{"formula": "MoWSi₂Ge₂", "sg": "Cmmm", "xc": "LAK", "electronic DOS in a window of about ±0.4 eV centered on the Fermi energy [states/eV per atom]": 0.121}
{"formula": "SrInP", "sg": "P3m1", "case": "neutral P vacancy, 27-atom cell", "xc": "HSE06", "calculated occupied-unoccupied gap [eV]": 0.000}
{"formula": "Tl2O2ClBr", "sg": "Pmm2", "xc": "PBEsol+D3", "remark": "doubtful", "reciprocal of the direction-averaged inverse hole effective mass [m_0]": 1.915}
{"formula": "Sn2Si5Ge7", "sg": "I-4m2", "case": "Sb substituting for Sn, 1 in 4", "xc": "r²SCAN", "lattice parameter along the a axis [Å]": 4.029, "c lattice constant [Å]": 40.15, "average distance from the impurity site to the 4 nearest atoms [Å]": 2.646, "relative variation of the volume per atom [%]": 0.166}
{"formula": "HfVSi₂O₇", "sg": "C2", "case": "Se on the O site (site 1 of 4), substitution level 1/21", "xc": "HSE06", "remark": "doubtful: it includes the strain energy of another functional's geometry", "substitutional energy [eV]": 5.67}
{"formula": "Ta₂MnFe", "sg": "Fm-3m", "xc": "mBEEF", "total magnetic moment per atom [μB/atom]": 0.28}
{"formula": "Ti2CoCu3Al2", "sg": "Pm", "case": "Hg substituting for Al (5-fold site), 1 in 8", "xc": "HSE06", "remark": "doubtful: the cell isn't fully relaxed", "electronic DOS in a window of about ±0.4 eV centered on the Fermi energy [states/eV per atom]": 0.413}
{"formula": "W₂SnS₅Te", "sg": "Cm", "case": "two-dimensional crystal, thickness 1 layer", "xc": "vdW-DF-C09", "remark": "doubtful", "electron affinity [eV]": 5.46}
{"formula": "NiAs-type aluminum phosphide", "sg": "P6₃/mmc", "case": "Te on the P site, substitution level 1/18", "xc": "LAK", "electronic DOS in a window of about ±0.4 eV centered on the Fermi energy [states/eV per atom]": 0.056}
{"formula": "Y₄HfZrAs₅P", "sg": "Cm", "xc": "r²SCAN", "average distance from Hf to its 6 nearest neighbors [Å]": 2.730, "average distance from Zr to its 6 nearest neighbors [Å]": 2.759}
{"formula": "MoI3", "sg": "Pmmn", "case": "Se substituting for I (site 2 of 4), 1 in 24", "xc": "rVV10", "remark": "doubtful: this method may have relaxed the cell to another structure than the given one", "calculated max. energy gap near E_F [eV]": 0.440, "calculated occupied-unoccupied gap [eV]": 0.440}
{"formula": "Co₂Ni₂GeSi₃", "sg": "Pm", "case": "Pt on the Co site (10-fold site), substitution level 1/8", "xc": "LDA", "electronic DOS in a window of about ±0.4 eV centered on the Fermi energy [states/eV per atom]": 0.343}
{"formula": "RbNaO(100) surface", "sg": "P4/nmm", "case": "t_film = 6.1 Å", "xc": "HLE17", "valence band maximum below the vacuum level [eV]": 2.91}
{"formula": "Sc₃HfCu₂(110) surface", "sg": "P4/mmm", "case": "t_film = 6.8 Å", "xc": "HSEsol+SOC", "calculated bandgap energy [eV]": 0.00}
{"formula": "Ga₈Se₃S₅", "sg": "P1", "case": "neutral Ga vacancy (site 1 of 8), 32 atoms per supercell, pure elements as reference", "xc": "r2SCAN+D3(BJ)-ATM", "remark": "doubtful: it includes the strain energy of another functional's geometry", "E_form [eV]": 3.57}
{"formula": "AlGaNb₂O₈", "sg": "P-1", "xc": "MACE-MPA-0 (machine-learned potential)", "Debye temperature (elastic) [K]": 542.0}